First-principles data

| crystal | symmetry | system | expt. | theory | remark | result |
|---|---|---|---|---|---|---|
| MoPt2-type VNi₂(001) | - | film thickness 15.0 Å | - | DFT-PBEsol | - | surface energy 3.04 J/m2 |
| VNbMo₂O₁₀ | P4mm, tetragonal | neutral vacancy on the O sublattice (v_O) (next to 1 V), 28 atoms/cell | - | PW91 | - | total spin magnetic moment of the cell 3.047 μ_B; highest spin moment of any atom 1.573 μ_B |
| rock-salt rubidium fluoride | - | - | band gap 10.5 eV (rocksalt, 80 K, direct, Γ15(3/2)-Γ1 interband threshold, optical absorption) | HSEsol | - | calculated bandgap 7.58 eV |
| ZnAl₂(001) | Immm, orthorhombic | film thickness 16.9 Å | - | MACE-MPA-0 (machine-learned potential) | - | surface energy 0.83 J/m2 |
| LaY2LuO6 | P3m1 | Hf substituting for Y (4-fold site), 1 in 6 | - | DFT-PBE | - | a-axis length 3.689 Å; unit cell dimension c 11.91 Å; avg. dopant–NN distance (4 neighbors) 2.141 Å; ΔV/V (per-atom volumes) -1.090 % |
| AgMg₃ | P6₃/mmc, hexagonal | - | - | LDA (VWN) | - | electronic DOS in a window of about ±0.2 eV centered on the Fermi energy 0.327 states/eV per atom |
| Sb₃Al₃P₂As₄ | Cm, monoclinic | - | - | DFT-PBEsol | - | average volume per atom 23.7 Å³ per atom |
| HfCoNiSi₂ | I4̄m2, tetragonal | - | - | MACE-MPA-0 (machine-learned potential) | without LO-TO splitting | ω_max(Γ) 478 cm^-1 |